DFT results

crystal, symmetry, method, crystallographic density D_x [g cm⁻³], energy relative to competing phases [meV/atom], crystal binding energy relative to isolated atoms [eV per atom]
Lu2 Mg1 O6 Ti1, P2_1/c, r2SCAN, 7.87, -4, 6.77